Calculated properties

otherwise H-passivated Si(001)-(2×1) surface, band of the Si-H stretch of SiH bonded to three Si (one mode per cell) at the reacting site after the step BH3(g) → BH2* + H* (at neighbouring atoms of two dimers in one row (bare Si and bare Si)), 2.4 nm² cell; PBEsol (remark: not checked against measurements; the product may have lower forms); IR intensity per cell with the field normal to the surface 8.3 km/mol
Q³ α-cristobalite SiO2(101) surface (4.9 SiOH nm⁻²), band of the Si-O stretch of O bonded to Mo and Si (mixed with the rock of CH3 bonded to N; one mode per cell) at the reacting site after the step O-H* + Mo(NtBu)2(NMe2)2 → O-Mo(NtBu)2(NMe2)* + HNMe2, 1.6 nm² cell; rev-vdW-DF2 (remark: not checked against measurements; the product may have lower forms); IR intensity per cell with the field normal to the surface 13 km/mol
germanium (100)-(2×1) surface with one SH group and one hydrogen atom per dimer and the groups lined up on one side of the row, band of the S-H stretch of weakly hydrogen-bonded SH bonded to Ge (2 modes per cell) at the reacting site before the step S-H* + MoO2Cl2 → S-MoO2Cl* + HCl, 1.3 nm² cell; r2SCAN+rVV10 (remark: not checked against measurements); IR intensity per cell with the field normal to the surface 0.3 km/mol
amorphous InGaZnO4 surface with 6.9 OH groups per nm², band of the Hf-Cl stretch of Cl bonded to Hf (the higher in wavenumber of 2 such; one mode per cell) at the reacting site before the step O-H* + O-HfCl3* → (O)2HfCl2* + HCl (earlier: HfCl4 binds at O-H and loses Cl as HCl), 1.2 nm² cell; r2SCAN+rVV10 (remark: not checked against measurements; one small patch, and a learned potential made the glass); IR intensity per cell with the field normal to the surface 31 km/mol